First-principles data

| compound | symmetry | case | theory | remark | ionization potential (IP) [eV] |
|---|---|---|---|---|---|
| Li2O | P4_2/mnm | (101) surface plane, 12.4 Å film | TASK | - | 3.81 |
| Cd4S4TeZn | R3m | (11-20) surface plane, 8.3 Å film | vdW-DF-cx | - | 5.58 |
| Br2CdCl2Rb2 | I4/mmm | (001) surface plane, 8.4 Å film | r²SCAN | - | 6.22 |
| Ba2CdSb2 | Cmc2_1 | (100) surface plane, 4.9 Å film | HSEsol | - | 3.02 |
| BaCs2I4 | C2/m | (010) surface plane, 10.1 Å film | PBEsol | - | 5.54 |
| GeKNO | Pca2_1 | (100) surface plane, 14.4 Å film | r2SCAN+rVV10 | - | 5.03 |
| InAl3BAs5 | R3m | (11-20) surface, 7.9 Å film | HISS | - | 5.78 |
| PdTe8TiZr2 | - | sheet | HSE06 | - | 4.85 |
| ISbZn | Cmcm | sheet, 2 layers | PBEsol+D3(BJ) | doubtful: the result may have an error that comes from the set-up or the analysis | 4.63 |
| Ca2AuO2Br | R-3m | (11-20) surface, 3.8 Å film | PBEsol | - | 4.36 |
| Sc2Se3 | R-3m | sheet, 3 layers | LDA | - | 6.42 |
| orthorhombic CrGdO3 | - | (100) surface plane, 11.0 Å film | PBEsol | not the ground state | 3.87 |